(001) face of monoclinic HfO$_2$, reconstructed while bare and then modified by replacing O with 2 Cl at 0.9 per nm², recoil ejection of HfCl from the surface, single trajectory, recoil energy 20.65 eV, whole HfCl group kicked along the outward surface normal, 4 Hf–O bonds to the surface, group's Hf atom 1.77 Å below the topmost atom, 1.06 nm² cell, 0 K; r²SCAN molecular dynamics (remark: may be off, as the trajectory didn't conserve energy well); ΔE$_{pot}$(t = 13.51 fs) 1.78 eV; ΔE$_{pot}$(t = 26.5 fs) 3.71 eV; ΔE$_{pot}$(t = 39.99 fs) 5.68 eV; ΔE$_{pot}$(t = 53.78 fs) 7.91 eV; ΔE$_{pot}$(t = 73.38 fs) 9.97 eV; ΔE$_{pot}$(t = 93.4 fs) 10.90 eV
fluorine-terminated silicon (100) in the 2×1 reconstruction (one F at each end of every dimer), one impact of a neutral 25 eV F atom, incident along the surface normal, on a trajectory passing 1.31 Å from the Si atom 2.5 Å below the top and 0.63 Å from the Si atom 3.9 Å below the top, substrate at 0 K, depth measured down from the topmost host atom, negative above it; r²SCAN molecular dynamics (remark: one trajectory, not a mean); ΔE$_{pot}$(t = 0.6 fs) -0.24 eV; ΔE$_{pot}$(t = 4.5 fs) -0.25 eV; ΔE$_{pot}$(t = 8.4 fs) -0.24 eV; ΔE$_{pot}$(t = 12.4 fs) -0.36 eV; ΔE$_{pot}$(t = 16.3 fs) -0.90 eV; ΔE$_{pot}$(t = 20.1 fs) -1.93 eV
single layer of WSe$_2$, one impact of a neutral 25 eV Xe atom, incidence 0° from the normal, target 0.1 Å from the outermost W, straight path 1.84 Å and 1.87 Å from two Se atoms at the top, T$_{slab}$ = 0 K, depth counted down from the host's highest atom, negative above; r²SCAN molecular dynamics (remark: one trajectory, not a mean); ΔE$_{pot}$(t = 1.3 fs) -0.03 eV; ΔE$_{pot}$(t = 11.6 fs) 0.06 eV; ΔE$_{pot}$(t = 22.3 fs) 0.81 eV; ΔE$_{pot}$(t = 33.5 fs) 3.92 eV; ΔE$_{pot}$(t = 46.2 fs) 11.49 eV; ΔE$_{pot}$(t = 52.7 fs) 14.75 eV
α-cristobalite SiO$_2$(101) (4.9 single Si–OH per nm²) modified with HF at 4.9 nm⁻², recoil ejection of F from the surface, kick along the outward normal to the F atom, which has no covalent bonds to the surface and lies 1.97 Å below the highest atom, 1.63 nm² cell at 0 K, one trajectory after a recoil of 3.608 eV; r²SCAN molecular dynamics (remark: may be off, as the trajectory didn't conserve energy well); ΔE$_{pot}$(t = 98.86 fs) 1.97 eV; ΔE$_{pot}$(t = 115.78 fs) 1.55 eV; ΔE$_{pot}$(t = 133.27 fs) 1.89 eV; ΔE$_{pot}$(t = 151.78 fs) 2.13 eV; ΔE$_{pot}$(t = 172.07 fs) 2.43 eV
pristine W(100), one impact of a neutral 25 eV He atom, projectile launched perpendicular to the surface, aimed to miss one top-layer tungsten atom by 1.86 Å and another by 1.91 Å, 0 K target, depths taken from the highest host atom, negative above it; r²SCAN molecular dynamics (remark: one trajectory, not a mean); ΔE$_{pot}$(t = 0.4 fs) 0.06 eV; ΔE$_{pot}$(t = 2.3 fs) 0.22 eV; ΔE$_{pot}$(t = 4.1 fs) 0.60 eV; ΔE$_{pot}$(t = 6 fs) 1.38 eV; ΔE$_{pot}$(t = 8 fs) 2.94 eV; ΔE$_{pot}$(t = 10 fs) 5.45 eV
fluorinated m-ZrO$_2$(001) (7.5 bridging F nm⁻²), recoil ejection of ZrF from the surface, 12.28 eV recoil along the outward surface normal applied to ZrF as a unit, bridging ligands included, 4 Zr-O, 1 Zr-F and 1 F-Zr surface bonds, Zr 1.14 Å beneath the topmost atom, 1.07 nm² supercell, T = 0 K, single MD trajectory; r²SCAN molecular dynamics (remark: may be off, as the trajectory didn't conserve energy well); ΔE$_{pot}$(t = 13.1 fs) 2.08 eV; ΔE$_{pot}$(t = 24.33 fs) 3.55 eV; ΔE$_{pot}$(t = 39.8 fs) 5.19 eV; ΔE$_{pot}$(t = 56.89 fs) 6.92 eV; ΔE$_{pot}$(t = 79.88 fs) 7.75 eV; ΔE$_{pot}$(t = 111.5 fs) 7.99 eV
β-Si$_3$N$_4$(0001) terminated by 6.0 NH$_2$ and 6.0 NH per nm², dosed with 5.3 HCl per nm², one impact of a neutral 25 eV Ar atom, normal incidence, aimed 0.1 Å from the highest Si atom, on a line passing 1.22 Å from H 4.1 Å above the top and 0.33 Å from H 3.1 Å above the top, slab at 0 K, depth measured below the host's highest atom, negative above it; r²SCAN molecular dynamics (remark: the total energy wasn't well conserved; one trajectory, not a mean); ΔE$_{pot}$(t = 312.3 fs) 9.11 eV; ΔE$_{pot}$(t = 352.5 fs) 11.09 eV
clean Mo(100) + 2.5 Cl/nm², recoil ejection of Cl from the surface, one trajectory with 4.989 eV imparted along the outward normal to the topmost atom, Cl, held to the surface by 2 Cl-Mo bonds, 0.79 nm² surface cell at 0 K; r²SCAN molecular dynamics (remark: the fragment may still share charge with the slab where its flight was stopped); ΔE$_{pot}$(t = 10.13 fs) 0.74 eV; ΔE$_{pot}$(t = 22.11 fs) 1.87 eV; ΔE$_{pot}$(t = 36.32 fs) 2.80 eV; ΔE$_{pot}$(t = 50.33 fs) 3.37 eV; ΔE$_{pot}$(t = 70.07 fs) 3.79 eV
Si$_{0.5}$Ge$_{0.5}$ (100) (2×1) dimer-reconstructed surface, one H per dimer atom, partly F-substituted (6.5 F/nm² in place of H), recoil ejection of F from the surface, 4.745 eV primary knock-on atom F in the topmost position, 1 F–Si bond to the slab, directed along the normal toward vacuum, 1.22 nm² cell, 0 K, one simulation; r²SCAN molecular dynamics (remark: may be off, as the trajectory didn't conserve energy well); ΔE$_{pot}$(t = 8.13 fs) 1.16 eV; ΔE$_{pot}$(t = 18.5 fs) 2.27 eV; ΔE$_{pot}$(t = 51.68 fs) 2.51 eV; ΔE$_{pot}$(t = 102.69 fs) 3.90 eV
monolayer MoS$_2$ with Cl substituting for S at 2.9 per nm², recoil ejection of MoCl2 from the surface, single trajectory, E$_{recoil}$ = 13.12 eV, MoCl$_2$ with its bridging ligands kicked collectively along the outward normal, 4 Mo–S + 4 Cl–Mo bonds to the surface, Mo depth 1.90 Å below the top atom, cell area 1.40 nm², 0 K; r²SCAN molecular dynamics; ΔE$_{pot}$(t = 14.8 fs) 2.48 eV; ΔE$_{pot}$(t = 30.71 fs) 4.31 eV; ΔE$_{pot}$(t = 49.44 fs) 5.51 eV; ΔE$_{pot}$(t = 72.46 fs) 6.16 eV; ΔE$_{pot}$(t = 97.45 fs) 6.42 eV; ΔE$_{pot}$(t = 125.57 fs) 8.37 eV
freestanding 1L h-BN, one impact of a neutral 15 eV Ar atom, θ = 0°, impact parameters 0.71 Å to the topmost B and 0.73 Å to the topmost N, T = 0 K, depth z positive into the slab from the highest host atom, z < 0 above it; r²SCAN molecular dynamics (remark: one trajectory, not a mean); ΔE$_{pot}$(t = 1.3 fs) -0.03 eV; ΔE$_{pot}$(t = 8.9 fs) 0.15 eV; ΔE$_{pot}$(t = 16.6 fs) 1.69 eV; ΔE$_{pot}$(t = 26.4 fs) 6.89 eV; ΔE$_{pot}$(t = 28.2 fs) 7.36 eV; ΔE$_{pot}$(t = 65.7 fs) 6.04 eV
MgO(100) slab, bare before O was replaced by 2 F at 5.7 per nm², recoil ejection of Mg from the surface, out-of-plane outward kick to Mg, recoil energy 13.44 eV, surface bonds 1 Mg-O and 4 Mg-F, 0.16 Å below the highest atom, 1.41 nm² cell, T 0 K, one MD run; r²SCAN molecular dynamics; ΔE$_{pot}$(t = 53.37 fs) 10.43 eV; ΔE$_{pot}$(t = 68.48 fs) 10.57 eV; ΔE$_{pot}$(t = 82.92 fs) 11.26 eV